First-principles data

When a N<sub>C</sub> center in hexagonal Zr<sub>3</sub>C<sub>2</sub>S (No. 194) (sublattice concentration 1/16) is calculated with HISS, the density of states within about 0.4 eV of the Fermi energy is 0.201 states/eV per atom. When a Sb<sub>Ge</sub> center in trigonal Y<sub>3</sub>Al<sub>4</sub>Ge<sub>2</sub> (No. 157) (sublattice concentration 1/6) is calculated with r2SCAN meta-GGA, the density of states within about 0.4 eV of the Fermi energy is 0.393 states/eV per atom. We ran GGA-PBEsol on a (010) film of FeCoSi (≈7 Å thick, Co → Hf substitution at the outermost Co sites) and found that its net magnetization is 0.50 μB per atom. We ran GGA-PBEsol on hexagonal Ta<sub>4</sub>AuC<sub>2</sub>As (No. 187) and found that its density of states within about 0.2 eV of the Fermi energy is 0.356 states/eV per atom, its Hill shear modulus is 115.7 GPa, its E<sub>Hill</sub> is 298.1 GPa, its elastic modulus C<sub>11</sub> is 367.2 GPa, its elastic modulus C<sub>12</sub> is 124.0 GPa and its elastic modulus C<sub>13</sub> is 191.5 GPa. We ran HSE06 hybrid DFT on tetragonal VGeO<sub>4</sub> (110) (No. 109) (slab thickness = 4.4 Å) and found that its maximum site-projected spin moment is 0.999 μ_B. When a neutral Zn vacancy in ScZnGaO4 (R3m) (28-atom cell) is calculated with r2SCAN meta-GGA, the mean radial shift ⟨Δr⟩ of the defect's first neighbours (negative if inward) is 0.175 angstrom and the max. displacement of host atoms is 0.210 angstrom. We ran HSE06 hybrid DFT on tetragonal Pd<sub>8</sub>Al (001) (No. 139) (slab thickness = 5.8 Å) and found that its density of states within about 0.2 eV of the Fermi energy is 0.691 states/eV per atom. When a Si<sub>Al</sub> center in cubic Fe<sub>7</sub>Al<sub>4</sub>Ge<sub>6</sub> (No. 229) (sublattice concentration 1/8) is calculated with r2SCAN meta-GGA (remark: doubtful), the density of states within about 0.4 eV of the Fermi energy is 0.382 states/eV per atom, the spin polarisation near the Fermi level is -52.87 %, the total magnetic moment per cell is 17.7 μ_B and the maximum site-projected spin moment is 2.023 μ_B.